Calculated properties

## In-Ga-Zn oxide (amorphous, 10:1:1 metal atomic ratio), In atom (bonded to 5 O; 2.91 Å from the defect) at interstitial H (charge +1; as a hydroxyl; nearest metals Zn at 2.2 Å, In at 2.5 Å, In at 2.6 Å, In at 2.7 Å and In at 2.9 Å)
r2SCAN results
remark: such values missed their lab check, which had only other elements; a learned potential made the glass
C_Q(¹¹⁵In): 199 MHz
η (EFG): 0.38

## AlN(0001), with NH2 on three in four of the top Al atoms and NH3 on the rest, reaction N-H* + Hf(MeCp)2Me(OMe) → N-Hf(MeCp)2(OMe)* + CH4 (Hf(MeCp)2Me(OMe) = methoxo(methyl)bis(methylcyclopentadienyl)hafnium), 1.00 nm² cell
rev-vdW-DF2//r2SCAN+rVV10 results
remark: not checked against measurements; the polar slab has an unscreened field
energy of the adsorbed products relative to the separated reactants: 0.00 eV
reaction energy to the fully separated products, referenced to the separated reactants: 0.24 eV
overall energy change from isolated reactants to isolated products (with annealing of the surface): 0.12 eV
energy required to desorb the gaseous product: 0.24 eV

## clean Ru(0001), reaction [C6H17N2Si]* + Ru(chd)(CO)3 → [C6H17N2Si]Ru(chd)(CO)2* + CO (Ru(chd)(CO)3 = tricarbonyl(1,3-cyclohexadiene)ruthenium) at a full inhibitor layer of bis(dimethylamino)dimethylsilane (bound by SiMe2(NMe2)2 → SiC6H17N2* + ½ H2; 1.9 per nm²), 1.57 nm² supercell
r2SCAN+rVV10 results
remark: not checked against measurements; a spectator ligand has slipped on or left its metal; from a constrained structure, not a true saddle; the true top may be higher
transition-state energy relative to the separated reactants: 1.43 eV
transition-state energy relative to the adsorbed state: 2.03 eV

## the gas-phase dissociative electron attachment e⁻ + SbH2(NEtMe) → SbH(NEtMe)⁻ + H
r2SCAN-D4//ωB97X-D3(BJ) results
remark: not checked against measurements
reaction threshold energy from thermochemistry at 0 K: 1.47 eV

## Ga2O3 in the amorphous phase, O atom (neighbours Ga at 1.86 Å (which has 4 O), Ga at 1.87 Å (3 O), Ga at 1.95 Å (5 O); 2.95 Å from the defect) at an O vacancy (charge +1; the missing O was bonded to 3 Ga; nearest metals Ga at 1.7 Å, Ga at 2.5 Å, Ga at 2.6 Å, Ga at 3.6 Å and Ga at 3.6 Å)
LAK on r2SCAN geometries results
remark: not checked against measurements; a learned potential made the glass; this form is never the stable one in HSE06
oxygen-17 isotropic hyperfine coupling (HFC): -75.6 MHz
principal ¹⁷O hyperfine coupling constant of smallest magnitude: -66.6 MHz
principal ¹⁷O hyperfine coupling constant of intermediate magnitude: -67.0 MHz
¹⁷O HFC tensor principal value of greatest magnitude: -93.1 MHz

## the gas-phase ion-pair formation e⁻ + GaMe(OH2) → Ga(OH2)⁺ + CH3⁻ + e⁻
ωB97M-V//ωB97X-D3(BJ) results
remark: not checked against measurements
reaction threshold energy from thermochemistry at 0 K: 7.70 eV

## interstitial C near the interface of SiO2 on the polar faces of 4H-SiC, 1.0 Å into the amorphous SiO2 from interface 1, the Si face, (0001), of 4H-SiC against SiO2, bonded to 1 H + 1 O + 1 Si at charge +2, bonded to 1 O + 3 Si at charge -2
HSE06 results
remark: one site in one model; one charge is only metastable; includes a wider rearrangement of the stack; the defect moves or rebonds away from this site; this method missed its lab check; includes rebonding
fixed-geometry -1 → 0 level above the valence-band edge of 4H-SiC: 1.13 eV
reorganization energy in the final charge state, q = -1 → 0: 3.12 eV
total mass-weighted displacement, 0/-1: 18.7 amu^½ Å

## an isolated pair of neutral Y and Ru atoms, lowest electronic state found, relative to the separate atoms
scalar-relativistic Hartree-Fock results
remark: not checked against measurements
interaction energy at a separation of 0.3 Å: 10326.0 eV
interaction energy at a separation of 0.35 Å: 6999.6 eV
interaction energy at a separation of 0.4 Å: 4989.0 eV
interaction energy at a separation of 0.45 Å: 3501.5 eV
interaction energy at a separation of 0.5 Å: 2514.0 eV
interaction energy at a separation of 0.6 Å: 1409.8 eV